Q: What does HSE06-D3(BJ)//r2SCAN+rVV10 give for the reaction MgCl2(CH3CN)2* + 2 H* (on O) → Mg vacancy holding 2 H + MgCl2(CH3CN)2(g) at a top Mg atom (originally bonded to 5 O) on bare (100) facet of MgO (simulation cell with a 1.41 nm² cross-section parallel to the surface) (remark: not checked against measurements; a state may be metastable)?
A: The energy to desorb the etch product is 3.00 eV.

Q: What does rev-vdW-DF2//r2SCAN+rVV10 give for the reaction Zr(CF3COO)4* → Zr vacancy + Zr(CF3COO)4(g) at a top Zr atom (originally bonded to 6 F; already out on the surface, 6.4 Å from its lattice site) on m-ZrO2(-111) fluorinated to 18.0 F per nm² (after surface restructuring, in a cell of 1.33 nm²) (remark: not checked against measurements; crowded by its periodic images; includes a rearrangement of the surface; the surface has many rebuilt forms, and lower ones may exist; the surface is metastable, as it has a lower form)?
A: The energy to desorb the etch product is 3.82 eV.

Q: What does rev-vdW-DF2//r2SCAN+rVV10 give for the reaction Al(tfac)3* → Al vacancy + Al(tfac)3(g) (tfac = trifluoroacetylacetonate) at a top Al atom (originally bonded to 6 F) on α-AlF3(01-12) at its sixfold site (1.92 nm² cell) (remark: not checked against measurements; a state may be metastable)?
A: The energy to desorb the etch product is 2.94 eV.

Task: estimate the rev-vdW-DF2//r2SCAN+rVV10 result for the reaction AlCl3(NMe3)* + 3 H* (on O) → Al vacancy holding 3 H + AlCl3(NMe3)(g) at a top Al atom (originally bonded to 3 O) on bare α-Al2O3(0001) (1.37 nm² cell) (remark: not checked against measurements; a state may be metastable).
Answer: energy to desorb the etch product 2.12 eV

Task: estimate the r2SCAN+rVV10 result for the reaction NiCl2(TMEDA)* + 2 H* (on O) → Ni vacancy holding 2 H + NiCl2(TMEDA)(g) (TMEDA = tetramethylethylenediamine) at a top Ni atom (originally bonded to 5 O) on bare NiO(100) (1.38 nm² cell) (remark: not checked against measurements).
Answer: energy to desorb the etch product 2.42 eV

Q: What does rev-vdW-DF2//r2SCAN+rVV10 give for the reaction La(acnac)2* + F* → La vacancy + LaF(acnac)2(g) (acnac = 4-iminopent-2-en-2-olate) at a top La atom (originally bonded to 9 F) on LaF3(0001) (1.33 nm² cell) (remark: not checked against measurements; a state may be metastable)?
A: The energy to desorb the etch product is 4.68 eV.

Task: estimate the rev-vdW-DF2//r2SCAN+rVV10 result for the reaction HfI2* + 2 F* → HfF2I2(g) at the added Hf atom (originally bonded to 6 F) on HfF4(100) plus one HfF4 unit (simulation cell with a 1.52 nm² cross-section parallel to the surface) (remark: not checked against measurements).
Answer: energy to desorb the etch product 1.33 eV

Task: estimate the ωB97M-V//r2SCAN+rVV10 result for the reaction Zr(hfac)3* + F* → Zr vacancy + ZrF(hfac)3(g) at a top Zr atom (originally bonded to 6 F) on amorphous ZrF4 (1.39 nm² cell) (remark: not checked against measurements; a state may be metastable; crowded by its periodic images; one site of one small amorphous model).
Answer: energy to desorb the etch product 2.86 eV

Task: estimate the ωB97M-V//r2SCAN+rVV10 result for the reaction CaH2* → Ca vacancy + CaH2(g) at a top Ca atom (originally bonded to 7 F) on CaF2 (111) (simulation cell with a 1.52 nm² cross-section parallel to the surface) (remark: not checked against measurements).
Answer: energy to desorb the etch product 6.15 eV

Q: What does ωB97M-V//r2SCAN+rVV10 give for the reaction Mg(tfac)2* → Mg vacancy + Mg(tfac)2(g) (tfac = trifluoroacetylacetonate) at a top Mg atom (originally bonded to 5 Cl) on MgCl2 (10-14) (simulation cell with a 1.56 nm² cross-section parallel to the surface) (remark: not checked against measurements)?
A: The energy to desorb the etch product is 2.56 eV.